Computed values

Within DFT (PBE), ordered Ge$_{0.75}$Si$_{0.25}$O$_{2}$ [#5] (+1.6% biaxial (010) strain at constant perpendicular cell length) is found to have a min. optical phonon freq. at Γ (imag. as negative) of 52.22 cm^-1, an average electronic part of the relative permittivity of 2.665 and an isotropically averaged refractive index n(λ → ∞) of 1.633.
delafossite ScCuO$_{2}$ [#166] (shear strain of +2.25% between the [11$\bar{2}$0] and [1$\bar{1}$00] directions) was studied in r²SCAN+D3(BJ), where its min. optical phonon freq. at Γ (imag. as negative) equals 137.4 cm^-1, its average electronic part of the relative permittivity equals 5.540 and its isotropically averaged refractive index n(λ → ∞) equals 2.354.
Zr$_{4}$VN$_{5}$ [#166] was studied in PET-OMat-S (machine-learned potential), where its min. optical phonon freq. at Γ (imag. as negative) equals 103.0 cm^-1.
Within DFT (r2SCAN), Cs$_{2}$HfI$_{6}$ (caesium hafnium iodide) [#225] is found to have a min. optical phonon freq. at Γ (imag. as negative) of 15.50 cm^-1, an average electronic part of the relative permittivity of 3.780, an isotropically averaged refractive index n(λ → ∞) of 1.944 and a birefringence (n$_{e}$ − n$_{o}$) of 0.000.
Within MACE-MPA-0+D3(BJ) (machine-learned potential), 2H-CuGaO2 [P63/mmc] (+1.6% biaxial strain in the (0001) plane, other dimensions held) is found to have a min. optical phonon freq. at Γ (imag. as negative) of 45.13 cm^-1.
Within MACE-MPA-0 (machine-learned potential), ZrSiGe$_{2}$ [#25] is found to have a min. optical phonon freq. at Γ (imag. as negative) of -70.13 cm^-1.
Within MACE-MPA-0 (machine-learned potential), FeNbO$_{4}$ (iron orthoniobate) [#65] (remark: not the ground state) is found to have a min. optical phonon freq. at Γ (imag. as negative) of -105.0 cm^-1.
ordered CdS$_{0.5}$Te$_{0.5}$ [#115] (biaxially strained by +1.5% in the (110) plane) was studied in DFT (LDA), where its min. optical phonon freq. at Γ (imag. as negative) equals 35.64 cm^-1.